{"formula": "substitutional Ta on the Si site 0.5 Å below the Si/Ti-terminated C54-TiSi2(131) surface", "case": "indexed with a < b < c", "xc": "rev-vdW-DF2", "signed vertical distance of Ta above the clean slab's top atoms [Å]": -0.47, "shift of Ta from its lattice site [Å]": 0.31, "r(Ta–nearest Si) [Å]": 2.54, "r(Ta–nearest Ti) [Å]": 2.66, "q_Bader(Ta) [e]": 0.43, "maximal displacement magnitude among host atoms [Å]": 0.29}